Calculated properties

With scalar-relativistic LDA, we obtain for a two-atom system of uncharged Cr and Cu in free space (lowest-lying state found, classical elastic scattering, repulsive part of the interaction, vs. relative kinetic energy) (remark: not checked against measurements) a transport cross-section σtr at E = 100 eV of 3.20 Å², a transport cross-section σtr at E = 300 eV of 1.96 Å², a transport cross-section σtr at E = 1000 eV of 1.04 Å² and a transport cross-section σtr at E = 3000 eV of 0.551 Å².
With scalar-relativistic PBE0, we obtain for a two-atom system of uncharged Cr and Te in free space (lowest-lying state found, classical elastic scattering, repulsive part of the interaction, vs. relative kinetic energy) (remark: not checked against measurements) a transport cross-section σtr at E = 100 eV of 4.64 Å², a transport cross-section σtr at E = 300 eV of 2.86 Å², a transport cross-section σtr at E = 1000 eV of 1.48 Å² and a transport cross-section σtr at E = 3000 eV of 0.772 Å².
Calculations on a two-atom system of uncharged Xe and La in free space (lowest-lying state found, classical elastic scattering, repulsive part of the interaction, vs. relative kinetic energy) with scalar-relativistic LDA (remark: not checked against measurements) yield a transport cross-section σtr at E = 100 eV of 6.75 Å², a transport cross-section σtr at E = 300 eV of 4.06 Å², a transport cross-section σtr at E = 1000 eV of 2.17 Å² and a transport cross-section σtr at E = 3000 eV of 1.14 Å².
With scalar-relativistic CCSD(T), we obtain for a two-atom system of uncharged Al and La in free space (lowest-lying state found, classical elastic scattering, repulsive part of the interaction, vs. relative kinetic energy) (remark: not checked against measurements; a point of its curve is missing) a transport cross-section σtr at E = 3000 eV of 0.584 Å².
Calculations on a two-atom system of uncharged Li and Al in free space (lowest-lying state found, classical elastic scattering, repulsive part of the interaction, vs. relative kinetic energy) with scalar-relativistic r2SCAN (remark: not checked against measurements) yield a transport cross-section σtr at E = 100 eV of 1.33 Å², a transport cross-section σtr at E = 300 eV of 0.626 Å², a transport cross-section σtr at E = 1000 eV of 0.202 Å² and a transport cross-section σtr at E = 3000 eV of 0.0608 Å².
Calculations on a two-atom system of uncharged Be and Cu in free space (lowest-lying state found, classical elastic scattering, repulsive part of the interaction, vs. relative kinetic energy) with scalar-relativistic ωB97M-V (remark: not checked against measurements) yield a transport cross-section σtr at E = 100 eV of 1.69 Å², a transport cross-section σtr at E = 300 eV of 0.916 Å², a transport cross-section σtr at E = 1000 eV of 0.385 Å² and a transport cross-section σtr at E = 3000 eV of 0.153 Å².
With scalar-relativistic Hartree-Fock, we obtain for an isolated pair of neutral Ar and Fe atoms (lowest electronic state found, classical scattering by the repulsive part of the potential, by centre-of-mass energy) (remark: not checked against measurements) a transport cross-section σtr at E = 100 eV of 3.29 Å², a transport cross-section σtr at E = 300 eV of 1.84 Å², a transport cross-section σtr at E = 1000 eV of 0.954 Å² and a transport cross-section σtr at E = 3000 eV of 0.449 Å².
With scalar-relativistic LDA, we obtain for a two-atom system of uncharged Rh and La in free space (lowest-lying state found, classical elastic scattering, repulsive part of the interaction, vs. relative kinetic energy) (remark: not checked against measurements) a transport cross-section σtr at E = 100 eV of 4.86 Å², a transport cross-section σtr at E = 300 eV of 3.36 Å², a transport cross-section σtr at E = 1000 eV of 1.98 Å² and a transport cross-section σtr at E = 3000 eV of 1.08 Å².
Calculations on an isolated pair of neutral C and Cu atoms (lowest electronic state found, classical scattering by the repulsive part of the potential, by centre-of-mass energy) with scalar-relativistic LDA (remark: not checked against measurements) yield a transport cross-section σtr at E = 100 eV of 1.85 Å², a transport cross-section σtr at E = 300 eV of 1.07 Å², a transport cross-section σtr at E = 1000 eV of 0.517 Å² and a transport cross-section σtr at E = 3000 eV of 0.213 Å².
With scalar-relativistic CCSD(T), we obtain for a two-atom system of uncharged Be and C in free space (lowest-lying state found, classical elastic scattering, repulsive part of the interaction, vs. relative kinetic energy) (remark: not checked against measurements) a transport cross-section σtr at E = 100 eV of 0.912 Å², a transport cross-section σtr at E = 300 eV of 0.386 Å², a transport cross-section σtr at E = 1000 eV of 0.130 Å² and a transport cross-section σtr at E = 3000 eV of 0.0365 Å².
Calculations on a two-atom system of uncharged Ni and Zn in free space (lowest-lying state found, classical elastic scattering, repulsive part of the interaction, vs. relative kinetic energy) with scalar-relativistic PBE0 (remark: not checked against measurements) yield a transport cross-section σtr at E = 100 eV of 3.50 Å², a transport cross-section σtr at E = 300 eV of 2.18 Å², a transport cross-section σtr at E = 1000 eV of 1.15 Å² and a transport cross-section σtr at E = 3000 eV of 0.590 Å².
Calculations on the isolated neutral Ti–Ti diatomic system (lowest-lying state found, classical elastic scattering, repulsive part of the interaction, vs. relative kinetic energy) with scalar-relativistic ωB97M-V (remark: not checked against measurements) yield a transport cross-section σtr at E = 100 eV of 3.06 Å², a transport cross-section σtr at E = 300 eV of 1.83 Å², a transport cross-section σtr at E = 1000 eV of 0.971 Å² and a transport cross-section σtr at E = 3000 eV of 0.460 Å².
Calculations on a two-atom system of uncharged Mo and In in free space (lowest-lying state found, classical elastic scattering, repulsive part of the interaction, vs. relative kinetic energy) with scalar-relativistic MP2 (remark: not checked against measurements; less sure, as one determinant describes the pair poorly) yield a transport cross-section σtr at E = 100 eV of 5.23 Å², a transport cross-section σtr at E = 300 eV of 3.27 Å², a transport cross-section σtr at E = 1000 eV of 1.85 Å² and a transport cross-section σtr at E = 3000 eV of 1.01 Å².
With scalar-relativistic r2SCAN, we obtain for a two-atom system of uncharged Al and Ge in free space (lowest-lying state found, classical elastic scattering, repulsive part of the interaction, vs. relative kinetic energy) (remark: not checked against measurements) a transport cross-section σtr at E = 100 eV of 3.09 Å², a transport cross-section σtr at E = 300 eV of 1.80 Å², a transport cross-section σtr at E = 1000 eV of 0.904 Å² and a transport cross-section σtr at E = 3000 eV of 0.416 Å².
With scalar-relativistic r2SCAN, we obtain for an isolated pair of neutral Pt and Bi atoms (lowest electronic state found, classical scattering by the repulsive part of the potential, by centre-of-mass energy) (remark: not checked against measurements) a transport cross-section σtr at E = 100 eV of 6.14 Å², a transport cross-section σtr at E = 300 eV of 4.13 Å², a transport cross-section σtr at E = 1000 eV of 2.44 Å² and a transport cross-section σtr at E = 3000 eV of 1.41 Å².
With scalar-relativistic ωB97M-V, we obtain for a two-atom system of uncharged Sc and Zn in free space (lowest-lying state found, classical elastic scattering, repulsive part of the interaction, vs. relative kinetic energy) (remark: not checked against measurements) a transport cross-section σtr at E = 100 eV of 3.47 Å², a transport cross-section σtr at E = 300 eV of 2.02 Å², a transport cross-section σtr at E = 1000 eV of 1.05 Å² and a transport cross-section σtr at E = 3000 eV of 0.532 Å².
Calculations on a two-atom system of uncharged Co and Ge in free space (lowest-lying state found, classical elastic scattering, repulsive part of the interaction, vs. relative kinetic energy) with scalar-relativistic LDA (remark: not checked against measurements) yield a transport cross-section σtr at E = 100 eV of 3.50 Å², a transport cross-section σtr at E = 300 eV of 2.24 Å², a transport cross-section σtr at E = 1000 eV of 1.19 Å² and a transport cross-section σtr at E = 3000 eV of 0.603 Å².
Calculations on an isolated pair of neutral Al and Pt atoms (lowest electronic state found, classical scattering by the repulsive part of the potential, by centre-of-mass energy) with scalar-relativistic r2SCAN (remark: not checked against measurements) yield a transport cross-section σtr at E = 100 eV of 3.87 Å², a transport cross-section σtr at E = 300 eV of 2.41 Å², a transport cross-section σtr at E = 1000 eV of 1.26 Å² and a transport cross-section σtr at E = 3000 eV of 0.637 Å².
Calculations on a two-atom system of uncharged N and P in free space (lowest-lying state found, classical elastic scattering, repulsive part of the interaction, vs. relative kinetic energy) with scalar-relativistic ωB97M-V (remark: not checked against measurements) yield a transport cross-section σtr at E = 100 eV of 2.00 Å², a transport cross-section σtr at E = 300 eV of 1.04 Å², a transport cross-section σtr at E = 1000 eV of 0.428 Å² and a transport cross-section σtr at E = 3000 eV of 0.165 Å².
With scalar-relativistic LDA, we obtain for an isolated pair of neutral P and Cd atoms (lowest electronic state found, classical scattering by the repulsive part of the potential, by centre-of-mass energy) (remark: not checked against measurements) a transport cross-section σtr at E = 100 eV of 3.77 Å², a transport cross-section σtr at E = 300 eV of 2.34 Å², a transport cross-section σtr at E = 1000 eV of 1.22 Å² and a transport cross-section σtr at E = 3000 eV of 0.589 Å².
With scalar-relativistic CCSD(T), we obtain for a two-atom system of uncharged Os and Pb in free space (lowest-lying state found, classical elastic scattering, repulsive part of the interaction, vs. relative kinetic energy) (remark: not checked against measurements) a transport cross-section σtr at E = 100 eV of 6.03 Å² and a transport cross-section σtr at E = 300 eV of 3.99 Å².
Calculations on a two-atom system of uncharged Ne and P in free space (lowest-lying state found, classical elastic scattering, repulsive part of the interaction, vs. relative kinetic energy) with scalar-relativistic PBE0 (remark: not checked against measurements) yield a transport cross-section σtr at E = 100 eV of 2.21 Å², a transport cross-section σtr at E = 300 eV of 1.29 Å², a transport cross-section σtr at E = 1000 eV of 0.546 Å² and a transport cross-section σtr at E = 3000 eV of 0.217 Å².
With scalar-relativistic LDA, we obtain for a two-atom system of uncharged Cl and Ar in free space (lowest-lying state found, classical elastic scattering, repulsive part of the interaction, vs. relative kinetic energy) (remark: not checked against measurements) a transport cross-section σtr at E = 100 eV of 3.38 Å², a transport cross-section σtr at E = 300 eV of 1.97 Å², a transport cross-section σtr at E = 1000 eV of 0.854 Å² and a transport cross-section σtr at E = 3000 eV of 0.368 Å².
Calculations on a two-atom system of uncharged S and Xe in free space (lowest-lying state found, classical elastic scattering, repulsive part of the interaction, vs. relative kinetic energy) with scalar-relativistic MP2 (remark: not checked against measurements) yield a transport cross-section σtr at E = 100 eV of 4.74 Å², a transport cross-section σtr at E = 300 eV of 2.80 Å² and a transport cross-section σtr at E = 1000 eV of 1.38 Å².